Calculations on Br8In3K3Mg in R-3m with r²SCAN+rVV10 yield a nearest neighbours (Mg–Br) of 2.72 Å, a nearest neighbours (K–Br) of 3.21 Å and a nearest neighbours (In–Br) of 3.27 Å. Calculations on Pt2Sc in Pnma with r2SCAN yield a nearest neighbours (Sc–Pt) of 2.73 Å.